compound & space group & functional & result \\
\hline
Ga$_{5}$Zn$_{2}$Sr$_{5}$ & C2/m & r2SCAN meta-GGA & plasma energy ħω_p 3.03 eV; root-mean-square Fermi velocity 4.03 ×10⁵ m/s; product of electrical resistivity ρ and carrier mean free path λ 23.6 ×10⁻¹⁶ Ω m²; plasma frequency along the direction where it is lowest 1.99 eV; highest plasma frequency ω$_{p}$ in any direction 4.32 eV; product of resistivity and electron mean free path along the most favourable axis 12.8 ×10⁻¹⁶ Ω m² \\
Ir$_{2}$RhMgB & P4/mmm & r2SCAN meta-GGA & avg. Im ε$_{inter}$ for λ from 800 to 2500 nm 21 \\
Ga$_{2}$Pt$_{2}$MgSr & P$\bar{3}$m1 & r2SCAN meta-GGA & ΔH$_{f}$ -0.9 eV/atom \\
ZrNbAu & P4/nmm & r2SCAN meta-GGA & principal EFG component V$_{zz}$ at the Nb site 6.72 ×10²¹ V/m²; η$_{Q}$(Nb) 0.00; size of the Nb NMR quadrupolar coupling C$_{Q}$ 52.0 MHz; Nb NQR frequency ν$_{NQR}$ (highest line) 8.67 MHz \\
Sr4Pd2Ag & Cm & r2SCAN meta-GGA & ΔH$_{f}$ -0.4 eV/atom \\
EuBS3O12 & C2/c & r2SCAN meta-GGA & Eu magnetic moment 5.97 μ_B \\
Sn$_{2}$GeS$_{4}$ & Cm & r2SCAN+rVV10 & principal EFG component V$_{zz}$ at the Sn site 12.5 ×10²¹ V/m²; η$_{Q}$(Sn) 0.57; principal EFG component V$_{zz}$ at the Ge site -7.29 ×10²¹ V/m²; η$_{Q}$(Ge) 0.32; size of the Ge NMR quadrupolar coupling C$_{Q}$ 34.6 MHz; Ge NQR frequency ν$_{NQR}$ (highest line) 5.71 MHz \\
La$_{3}$TeO$_{9}$B & P6$_{3}$ & r2SCAN meta-GGA & shortest B–O bond length 1.37 Å; shortest Te–O bond length 1.91 Å; shortest La–O bond length 2.38 Å \\
C26H20N2S6 & P-1 & HSE06 hybrid DFT & calculated minimum direct band gap 1.07 eV; calculated band gap including spin-orbit coupling 1.07 eV \\
Al$_{2}$FeNb$_{6}$ & P$\bar{6}$2m & r2SCAN meta-GGA & magnetic moment 0.0 Bohr magnetons per atom \\
tungsten digermanide (WGe$_{2}$) & I4/mmm & r2SCAN meta-GGA & number of electrons in occupied 5d states per W atom 5.3; barycentre of the filled part of the W 5d band referenced to the Fermi energy -2.93 eV; number of electrons in occupied 4s states per Ge atom 1.3; barycentre of the filled part of the Ge 4s band referenced to the Fermi energy -9.25 eV; number of electrons in occupied 4p states per Ge atom 2.6; barycentre of the filled part of the Ge 4p band referenced to the Fermi energy -4.76 eV \\
Mn$_{5}$Zn$_{4}$Te$_{3}$O$_{18}$ & C2/c & r2SCAN+U & number of electrons in occupied 5p states per Te atom 1.2; VBM-referenced center of mass of the occupied Te 5p partial DOS -6.89 eV; number of electrons in occupied 2p states per O atom 5.2; VBM-referenced center of mass of the occupied O 2p partial DOS -4.04 eV \\
CuVSi$_{2}$ & P4/nmm & r2SCAN meta-GGA & avg. Bader charge (V) 0.89 e; avg. Bader charge (Cu) -0.22 e; avg. Bader charge (Si) -0.34 e \\
C18H8F16I2N4 & P-1 & r2SCAN+rVV10 & number of electrons in occupied 5p states per I atom 4.9; VBM-referenced center of mass of the occupied I 5p partial DOS -1.02 eV; number of electrons in occupied 2p states per F atom 5.2; VBM-referenced center of mass of the occupied F 2p partial DOS -6.27 eV \\
DySm$_{2}$Na$_{3}$Se$_{6}$ & C2/m & r2SCAN+rVV10 & conduction-band density-of-states effective mass 1.3 m0; effective density of states at the conduction band edge at 300 K 3.5e+19 per cm³; energy separation to the next conduction band 0.42 eV; hole mass 0.91 m0; density-of-states mass m$_{d}$* for holes 1.7 m0; hole effective density of states (Nv) at 300 K 5.5e+19 per cm³ \\
Zn$_{8}$Au$_{6}$Sc & R$\bar{3}$ & r2SCAN meta-GGA & real part of the dielectric function at 633 nm -0.63; ε″(633 nm) 23 \\